Computed values

At the rev-vdW-DF2 level, Ti(CH3CH(CH3)OH)(CH3CH(CH3)O)2(NH2) adsorbed on N/Ti-terminated TiN(100) shows a net Bader charge on the adsorbate of -0.20 e, a work function change on adsorption (one adsorbate per 1.34 nm²) of -0.90 eV and a highest harmonic wavenumber of the adsorbate of 3455 cm-1.
At the r2SCAN+rVV10 level, AsH3 adsorbed on Mo(110), with half a layer of O in threefold hollows (2×1) (coverage 0.89 per nm², intact) (remark: at best metastable, as a reacted form is lower in r2SCAN+rVV10) shows a net Bader charge on the adsorbate of 0.15 e and a work function change on adsorption of -0.64 eV.
According to rev-vdW-DF2, CH3OH adsorbed on Ir(211) precovered with 1.6 hfac per nm² (1.82 nm² cell, hfac: hexafluoroacetylacetonate) has a net Bader charge on the adsorbate of 0.15 e, a work function change on adsorption of -0.47 eV and a highest harmonic wavenumber of the adsorbate of 3622 cm-1.
At the rev-vdW-DF2 level, CF3C(O)CC(O)CFO(ads) on Cu(111) shows a net Bader charge on the adsorbate of -1.19 e, a work function change on adsorption (one adsorbate per 1.41 nm²) of 0.63 eV and a highest harmonic wavenumber of the adsorbate of 1768 cm-1.
At the r2SCAN+rVV10 level, SiF4 adsorbed on monolayer MoS2 (freestanding) (molecularly adsorbed at 0.72 per nm²) shows a net Bader charge on the adsorbate of -0.03 e and a vacuum level shift on adsorption of 0.02 eV.
At the rev-vdW-DF2 level, SiCHCH2 adsorbed on the Al-terminated θ-CuAl2(001) surface shows a net Bader charge on the adsorbate of -2.17 e, a work function change on adsorption (one adsorbate per 1.46 nm²) of 0.10 eV and a highest harmonic wavenumber of the adsorbate of 2931 cm-1.
According to rev-vdW-DF2, CH3C(CH)CHC(CH3)CH2O adsorbed on Ru(10-11) has a net Bader charge on the adsorbate of -1.10 e, a work function change on adsorption (one adsorbate per 0.93 nm²) of -1.07 eV and a highest harmonic wavenumber of the adsorbate of 3017 cm-1.
At the r2SCAN+rVV10 level, HfBr4 on α-cristobalite SiO2(101) with 4.9 single silanols per nm² (molecularly adsorbed at 0.61 per nm²) shows a net Bader charge on the adsorbate of 0.03 e and a vacuum level shift on adsorption of 0.67 eV.